Simulation summary

hexagonal Mo3InTe3 (#176) | DFT (LDA) | bulk modulus 46 GPa
Au9Ag2CuIn3 (P3m1) | DFT-r2SCAN (remark: doubtful: it includes the strain energy of another functional's geometry) | formation energy -0.05 eV/atom
trigonal GeSi2 (#164), +3.6% biaxial strain in the (0001) plane | PW91 | energy relative to the unstrained cell 30.59 meV/atom | mean in-plane stress, positive in tension 5.869 GPa
tetragonal HfWO4 (#123) | AM05 | formation energy -2.48 eV/atom